Computed values

crystal & symmetry & method & result \\
\hline
Y$_{2}$AgSn & Fm$\bar{3}$m, #225 & hybrid DFT (HSE06) & mean density of states in a window of roughly ±0.2 eV centred on E$_{F}$ 0.568 states/eV per atom; ⟨v$_{F}$⟩ 3.934 10⁵ m/s \\
Ti$_{4}$IrAu & P4/mmm, #123 & DFT (r2SCAN) & mean density of states in a window of roughly ±0.2 eV centred on E$_{F}$ 0.439 states/eV per atom \\